Calculated properties

When Na4K4O2ICl3 [#38] is calculated with r2SCAN meta-GGA, the average distance between each Cl atom and its closest neighbour is 2.715 Å.